* Sr3BiTe4 [#139]: r2SCAN+rVV10 intraband plasma frequency 3.97 eV, RMS Fermi velocity 13.7 ×10⁵ m/s, ρ0λ product 42.6 ×10⁻¹⁶ Ω m², plasma frequency along the direction where it is lowest 0.17 eV, maximum Drude plasma frequency 4.86 eV, ρ × λ (best axis) 28.4 ×10⁻¹⁶ Ω m²
* Mg4NbPt5 [#123]: DFT (r2SCAN) intraband plasma frequency 5.73 eV, RMS Fermi velocity 7.76 ×10⁵ m/s, ρ0λ product 12.8 ×10⁻¹⁶ Ω m², plasma frequency along the direction where it is lowest 5.47 eV, maximum Drude plasma frequency 5.86 eV, ρ × λ (best axis) 12.0 ×10⁻¹⁶ Ω m²
* Mg4GaSn2 [#139]: DFT (r2SCAN) intraband plasma frequency 4.51 eV, RMS Fermi velocity 8.54 ×10⁵ m/s, ρ0λ product 22.7 ×10⁻¹⁶ Ω m², plasma frequency along the direction where it is lowest 3.20 eV, maximum Drude plasma frequency 6.35 eV, ρ × λ (best axis) 13.5 ×10⁻¹⁶ Ω m²
* Pd2InSi [#59]: DFT (r2SCAN) intraband plasma frequency 5.62 eV, RMS Fermi velocity 8.68 ×10⁵ m/s, ρ0λ product 14.1 ×10⁻¹⁶ Ω m², plasma frequency along the direction where it is lowest 4.72 eV, maximum Drude plasma frequency 6.26 eV, ρ × λ (best axis) 12.2 ×10⁻¹⁶ Ω m²
* Y2CoNi3 [R-3m]: DFT (r2SCAN) intraband plasma frequency 2.40 eV, RMS Fermi velocity 2.61 ×10⁵ m/s, ρ0λ product 23.9 ×10⁻¹⁶ Ω m², plasma frequency along the direction where it is lowest 2.36 eV, maximum Drude plasma frequency 2.48 eV, ρ × λ (best axis) 22.5 ×10⁻¹⁶ Ω m²
* Hf2Ni3Al9 [#15]: DFT (r2SCAN) intraband plasma frequency 2.25 eV, RMS Fermi velocity 2.90 ×10⁵ m/s, ρ0λ product 30.5 ×10⁻¹⁶ Ω m², plasma frequency along the direction where it is lowest 1.88 eV, maximum Drude plasma frequency 2.61 eV, ρ × λ (best axis) 23.4 ×10⁻¹⁶ Ω m²
* Ta2RhPd6 [#12]: DFT (r2SCAN) intraband plasma frequency 3.39 eV, RMS Fermi velocity 3.69 ×10⁵ m/s, ρ0λ product 17.2 ×10⁻¹⁶ Ω m², plasma frequency along the direction where it is lowest 2.85 eV, maximum Drude plasma frequency 3.66 eV, ρ × λ (best axis) 14.9 ×10⁻¹⁶ Ω m²
* LaSn2S4 [#63]: r2SCAN+rVV10 intraband plasma frequency 2.42 eV, RMS Fermi velocity 3.58 ×10⁵ m/s, ρ0λ product 32.4 ×10⁻¹⁶ Ω m², plasma frequency along the direction where it is lowest 1.78 eV, maximum Drude plasma frequency 3.00 eV, ρ × λ (best axis) 23.4 ×10⁻¹⁶ Ω m²
* Sr2IrAl [R3m]: r2SCAN+rVV10 intraband plasma frequency 3.36 eV, RMS Fermi velocity 4.82 ×10⁵ m/s, ρ0λ product 21.9 ×10⁻¹⁶ Ω m², plasma frequency along the direction where it is lowest 2.86 eV, maximum Drude plasma frequency 3.59 eV, ρ × λ (best axis) 20.1 ×10⁻¹⁶ Ω m²
* Ti3Ni2RhGa3 [#189]: DFT (r2SCAN) intraband plasma frequency 2.31 eV, RMS Fermi velocity 2.57 ×10⁵ m/s, ρ0λ product 25.6 ×10⁻¹⁶ Ω m², plasma frequency along the direction where it is lowest 1.32 eV, maximum Drude plasma frequency 3.55 eV, ρ × λ (best axis) 11.0 ×10⁻¹⁶ Ω m²
* Y3Cu2Zn9 [Immm]: DFT (r2SCAN) intraband plasma frequency 3.92 eV, RMS Fermi velocity 4.53 ×10⁵ m/s, ρ0λ product 16.3 ×10⁻¹⁶ Ω m², plasma frequency along the direction where it is lowest 3.54 eV, maximum Drude plasma frequency 4.51 eV, ρ × λ (best axis) 13.5 ×10⁻¹⁶ Ω m²
* Ba4Se2BrCl [P2/m]: r2SCAN+rVV10 intraband plasma frequency 3.71 eV, RMS Fermi velocity 6.59 ×10⁵ m/s, ρ0λ product 24.7 ×10⁻¹⁶ Ω m², plasma frequency along the direction where it is lowest 3.54 eV, maximum Drude plasma frequency 3.85 eV, ρ × λ (best axis) 23.1 ×10⁻¹⁶ Ω m²
* CrMnFeGe [#216]: DFT (r2SCAN) intraband plasma frequency 3.28 eV, RMS Fermi velocity 2.90 ×10⁵ m/s, ρ0λ product 14.1 ×10⁻¹⁶ Ω m², current spin polarization 88 %
* Mg14GaBi [#187]: DFT (r2SCAN) intraband plasma frequency 4.62 eV, RMS Fermi velocity 7.45 ×10⁵ m/s, ρ0λ product 18.1 ×10⁻¹⁶ Ω m², plasma frequency along the direction where it is lowest 4.49 eV, maximum Drude plasma frequency 4.87 eV, ρ × λ (best axis) 16.9 ×10⁻¹⁶ Ω m²
* MnCoAl2 [#123]: DFT (r2SCAN) intraband plasma frequency 4.77 eV, RMS Fermi velocity 5.74 ×10⁵ m/s, ρ0λ product 13.3 ×10⁻¹⁶ Ω m², plasma frequency along the direction where it is lowest 4.14 eV, maximum Drude plasma frequency 5.82 eV, ρ × λ (best axis) 8.87 ×10⁻¹⁶ Ω m²
* CaSc3Al8 [P3m1]: DFT (r2SCAN) intraband plasma frequency 3.90 eV, RMS Fermi velocity 4.11 ×10⁵ m/s, ρ0λ product 14.4 ×10⁻¹⁶ Ω m², plasma frequency along the direction where it is lowest 3.73 eV, maximum Drude plasma frequency 4.22 eV, ρ × λ (best axis) 12.8 ×10⁻¹⁶ Ω m²
* L21 Pd2MnSb: DFT (r2SCAN) intraband plasma frequency 5.27 eV, RMS Fermi velocity 7.27 ×10⁵ m/s, ρ0λ product 13.9 ×10⁻¹⁶ Ω m², current spin polarization 45 %
* Pd4Au5Zn2 [#10]: DFT (r2SCAN) intraband plasma frequency 6.23 eV, RMS Fermi velocity 9.26 ×10⁵ m/s, ρ0λ product 12.0 ×10⁻¹⁶ Ω m², plasma frequency along the direction where it is lowest 5.79 eV, maximum Drude plasma frequency 6.84 eV, ρ × λ (best axis) 9.71 ×10⁻¹⁶ Ω m²
* CoAuAl2 [#123]: DFT (r2SCAN) intraband plasma frequency 5.71 eV, RMS Fermi velocity 9.93 ×10⁵ m/s, ρ0λ product 15.4 ×10⁻¹⁶ Ω m², plasma frequency along the direction where it is lowest 3.48 eV, maximum Drude plasma frequency 6.54 eV, ρ × λ (best axis) 12.0 ×10⁻¹⁶ Ω m²
* PdIn2 [Fddd]: DFT (r2SCAN) intraband plasma frequency 5.22 eV, RMS Fermi velocity 8.52 ×10⁵ m/s, ρ0λ product 16.4 ×10⁻¹⁶ Ω m², plasma frequency along the direction where it is lowest 4.79 eV, maximum Drude plasma frequency 5.49 eV, ρ × λ (best axis) 14.3 ×10⁻¹⁶ Ω m²
* MgTiRhIr [#216]: DFT (r2SCAN) intraband plasma frequency 1.70 eV, RMS Fermi velocity 4.83 ×10⁵ m/s, ρ0λ product 86.7 ×10⁻¹⁶ Ω m²
* LaCo2In [#51]: DFT (r2SCAN) intraband plasma frequency 2.40 eV, RMS Fermi velocity 2.45 ×10⁵ m/s, ρ0λ product 23.3 ×10⁻¹⁶ Ω m², plasma frequency along the direction where it is lowest 1.80 eV, maximum Drude plasma frequency 2.67 eV, ρ × λ (best axis) 18.3 ×10⁻¹⁶ Ω m²
* V8C3N2 [C2/m]: DFT (r2SCAN) intraband plasma frequency 3.06 eV, RMS Fermi velocity 2.37 ×10⁵ m/s, ρ0λ product 13.2 ×10⁻¹⁶ Ω m², plasma frequency along the direction where it is lowest 2.63 eV, maximum Drude plasma frequency 3.26 eV, ρ × λ (best axis) 11.9 ×10⁻¹⁶ Ω m²
* CuZn2 [Cmcm]: DFT (r2SCAN) intraband plasma frequency 9.05 eV, RMS Fermi velocity 13.0 ×10⁵ m/s, ρ0λ product 8.06 ×10⁻¹⁶ Ω m², plasma frequency along the direction where it is lowest 8.71 eV, maximum Drude plasma frequency 9.30 eV, ρ × λ (best axis) 7.78 ×10⁻¹⁶ Ω m²